[LAK on r²SCAN geometries] AlAs:Mg (F-43m, [Mg] = 1.4×10²¹ cm⁻³, 6.25% of the Al sublattice), neutral dopants arranged periodically, fixed undoped r2SCAN cell, without spin-orbit interaction (remark: the same calculation in HSE06 missed its lab check): theoretical change in the band gap on doping (between the host-like band edges) = -0.028 eV
[PBEsol] TiN (titanium nitride) [Fm-3m, no. 225], uniaxial tension along [111] superimposed on a constant hydrostatic pressure of 8 GPa, other stress components relaxed, stress and strain relative to the hydrostatic state (remark: past the first instability in r2SCAN): true tensile stress (at 17.5% tensile strain) = 71.2 GPa
[r²SCAN on r²SCAN+rVV10 geometries] Si(100)-2×1 surface saturated with H–Si–Si–OH dimers, all oriented the same way within a row, C atom (in a molecule with no bond to the surface; bonded to H, C and N; C-C 1.37 Å, C-N 1.37 Å) of intact adsorbed imidazole, coverage = 0.85/nm2 (remark: the surface is metastable, as it has a lower form): Bader charge of C (ground state) = 0.33 e, Bader charge of C (with the core hole, counting its charge) = -0.74 e, adsorbate's gain of Bader electrons with the core hole (which overstates the charge transfer) = 0.09
[LC-ωPBE-D3(BJ)/SMD//B3LYP-D4] Si-Ge bond breaking by HF(aq) in SiGe modeled as a Si(GeH3)F2-GeH3 cluster, 3 additional explicit water molecules, 1 M etchant, associative mechanism (remark: this method missed its lab check): Gibbs energy of the product complex relative to the separated reactants (25 °C) = -78.8 kJ/mol
[HSE06 ΔSCF on r²SCAN+rVV10 geometries] clean In2O3(111) (bixbyite, space group Ia-3), N atom (bonded to 2 C and Hf, and to In of the surface; one of 2 alike) of intact adsorbed HfCp(NMe2)3, coverage = 0.56/nm2 (remark: its lab check passed, but had no case like this; at best metastable, as a reacted form is lower): core-level N 1s binding energy (from the vacuum level of the adsorbate-free surface, calibrated to one measured line) = 403.78 eV
[rev-vdW-DF2] (101) surface of α-cristobalite SiO2 with 4.9 Q³ silanols/nm², band of the O-H stretch of hydrogen-bonded OH bonded to Si (one mode per cell) at the reacting site before the step O-HfCl2(OH)* + H2O → O-HfCl(OH)2* + HCl (earlier: HfCl4 binds at O-H and loses Cl as HCl, then H2O replaces the grafted group's Cl with OH, releasing HCl), supercell cross-section 1.6 nm² (remark: such values missed their lab check in r2SCAN+rVV10): harmonic wavenumber = 3277 cm-1
[ωB97M-V//ωB97X-D3(BJ)] gaseous Ti(NMe2)3(OSiH3), name: tris(dimethylamido)(siloxo)titanium: change in the cation's energy on relaxing from the neutral's geometry = -0.88 eV
[ωB97M-V/SMD//B3LYP-D4] intermediate in the aqueous cleavage of the Si-O bond of Si(NH2)(OH)2-OSiH3 (a cluster model of silicon oxynitride) by water (helped by NH3), 3 further explicit waters, etchant at 1 mol/L, associative path; at this point: adduct: Si-O Wiberg bond order (bond to the leaving group) = 0.54, intrinsic atomic orbital charge on the central Si = 1.82 e, intrinsic atomic orbital charge on the leaving O = -1.01 e